DFT results

AgBi3O4Br2 (space group Amm2) was studied in HSE12, where its calculated electronic band gap equals 3.38 eV. Within HSE06+D3(BJ), a neutral sulfur antisite on the selenium site (next to 3 Pt) in Sn$_{3}$PtS$_{6}$Se$_{2}$ (space group P3m1) (36-atom cell) is found to have a calculated widest gap in the density of states around E$_{F}$ of 1.167 eV and a calculated electronic gap between occupied and empty levels of 1.167 eV. Within r²SCAN, a neutral cadmium vacancy in cadmium indium selenide (space group I$\bar{4}$2m) (28-atom cell, from the pure elements) (remark: doubtful: the cell, or its vacuum, may be too small for this result) is found to have an E$_{f}$ of 3.09 eV. CsLiCdO$_{2}$ (space group P$\bar{1}$) was studied in r²SCAN, where its E$_{form}$ equals -1.47 eV atom⁻¹. Within r2SCAN+rVV10, a neutral antimony vacancy (5-fold site) in Ca$_{2}$MgNi$_{4}$Sb$_{3}$ (space group P$\bar{4}$m2) (30-atom cell) is found to have a mean density of states in a window of roughly ±0.4 eV centred on E$_{F}$ of 0.661 states/eV per atom. ZnCdSi$_{2}$As$_{4}$ (space group C2) was studied in HSE, where its enthalpy of mixing ΔH$_{mix}$ from the I$\bar{4}$2d end members ZnSiAs$_{2}$ and CdSiAs$_{2}$ equals 9.991 meV per atom. Within HSE12, nitrogen at the oxygen position in antiperovskite rubidium auride oxide (1 in 7) (remark: doubtful) is found to have a calculated widest gap in the density of states around E$_{F}$ of 0.719 eV. A neutral carbon interstitial defect in AuAgSb (space group F$\bar{4}$3m) (24-atom cell, from the pure elements) was studied in HSE (remark: doubtful: it includes the strain energy of another functional's geometry), where its E$_{f}$ equals 5.76 eV.